Simulation summary

Task: estimate the HSE06 result for GdGaO3 (Pm-3m) (remark: doubtful: the result may have an error that comes from the set-up or the analysis).
Answer: photon energy at which the absorption coefficient reaches 10 μm⁻¹ 6.067 eV, spectral reflectance at 589 nm 11.35 %, 589 nm refractive index 2.016, 193 nm refractive index 2.323 and k at 193 nm 0.442

Task: estimate the PBEsol result for Cs6TaNbTe8 (P-43m).
Answer: photon energy at which the absorption coefficient reaches 10 μm⁻¹ 1.821 eV, spectral reflectance at 589 nm 25.30 %, 589 nm refractive index 2.844, k at 589 nm 0.671, 193 nm refractive index 1.598 and k at 193 nm 1.358

Q: What does rev-vdW-DF2 give for InGaS2Se (Cmc21)?
A: The photon energy at which the absorption coefficient reaches 10 μm⁻¹ is 2.447 eV, the spectral reflectance at 589 nm is 28.78 %, the 589 nm refractive index is 3.288, the k at 589 nm is 0.280, the 193 nm refractive index is 2.076 and the k at 193 nm is 2.271.

Q: What does TASK give for Tl₂LiAlH₆ (Fm3̄m, No. 225)?
A: The photon energy at which the absorption coefficient reaches 10 μm⁻¹ is 4.471 eV, the spectral reflectance at 589 nm is 15.92 %, the 589 nm refractive index is 2.328, the k at 589 nm is 0.000, the 193 nm refractive index is 2.625 and the k at 193 nm is 2.621.

Task: estimate the DSH result for K₆OSe₂ (P3̄m1, No. 164) (+1.5% [11̄00]/[0001] shear strain).
Answer: photon energy at which the absorption coefficient reaches 10 μm⁻¹ 4.692 eV, spectral reflectance at 589 nm 8.223 %, 589 nm refractive index 1.804, k at 589 nm 0.000, 193 nm refractive index 2.573 and k at 193 nm 0.500

Q: What does PBEsol give for pyrochlore Bi2Sn2O7 (Fd-3m) (-2% uniaxial strain along [110])?
A: The photon energy at which the absorption coefficient reaches 10 μm⁻¹ is 3.491 eV, the spectral reflectance at 589 nm is 20.35 %, the 589 nm refractive index is 2.643, the k at 589 nm is 0.000, the 193 nm refractive index is 1.765 and the k at 193 nm is 1.897.

Task: estimate the r²SCAN result for La₂ScAlO₆ (I4/m, No. 87).
Answer: photon energy at which the absorption coefficient reaches 10 μm⁻¹ 5.119 eV, spectral reflectance at 589 nm 13.94 %, 589 nm refractive index 2.192, k at 589 nm 0.000, 193 nm refractive index 2.461 and k at 193 nm 0.894

Task: estimate the GW (G₀W₀@HSE06) result for ScGaCl6 (C2).
Answer: photon energy at which the absorption coefficient reaches 10 μm⁻¹ 6.718 eV, spectral reflectance at 589 nm 7.704 %, 589 nm refractive index 1.768, k at 589 nm 0.000, 193 nm refractive index 2.178 and k at 193 nm 0.001